[PBEsol at r²SCAN's lattice] wurtzite gallium(III) nitride (P6₃mc), Ga-site Ge next to N-site F (GeGa–FN), charge state +1, Cs symmetry: interatomic distance d_F–Ga from the defect F, averaged over 3 adjacent Ga atoms = 2.041 Å